First-principles data

When hexagonal YLaNi₄Ga₂ (P6̄m2) is calculated with r²SCAN, the phonon-limited resistivity at 300 K is 21.7 μΩ cm. When trigonal SnPb₅S₆ (P3̄1m) is calculated with optPBE-vdW, the theoretical band gap is 0.00 eV.